DFT results

formula & space group & case & method & remark & result \\
\hline
LuFeO$_{3}$ orthoferrite & - & evaluated at temperature T = 300 K & r2SCAN+U & - & frequency below which phonons contribute 50% of κ$_{L}$ in 100 nm grains 75 cm⁻¹; frequency below which phonons contribute 90% of κ$_{L}$ in 100 nm grains 307 cm⁻¹ \\
alpha-SrSiO3 & C2/c & holes & r2SCAN+SOC & The holes are so heavy that they may hop rather than move in bands, which the calculation assumes & thermoelectric power (TEP) at 600 K with doping of 1e+18 per cubic centimetre 811 μV/K; thermoelectric power (TEP) at 600 K with doping of 1e+19 per cubic centimetre 613 μV/K; thermoelectric power (TEP) at 600 K with doping of 1e+20 per cubic centimetre 415 μV/K; thermoelectric power (TEP) at 600 K with doping of 1e+21 per cubic centimetre 216 μV/K \\
MnIn2GeO6 & R3 & - & r2SCAN+U & - & spontaneous polarization 88.7 μC/cm2; upper bound on the polarization switching barrier 98.6 meV atom⁻¹; upper bound to the double-well depth of the polar distortion 57.4 meV atom⁻¹; upper bound on the theoretical polarization switching field 51.2 MV/cm; energy of the nonpolar reference structure relative to the polar phase 57.4 meV atom⁻¹ \\
YbAuBi & P6$_{3}$mc, #186 & n-type carriers & r2SCAN+SOC & The undoped crystal's own electrons and holes change the coefficient by 10 μV/K or more up to 10²¹ per cm³ at 300 K, up to 10²¹ at 600 K and up to 10²¹ at 900 K, and the second set's often at heavier doping and lower temperature too. Those values hang on the overlap, and on giving electrons and holes the same relaxation time. r2SCAN can close a real gap & largest ratio of power factor to scattering time at 300 K 36 ×10¹⁰ W/(m K² s); largest ratio of power factor to scattering time at 600 K 79 ×10¹⁰ W/(m K² s); largest ratio of power factor to scattering time at 900 K 98 ×10¹⁰ W/(m K² s) \\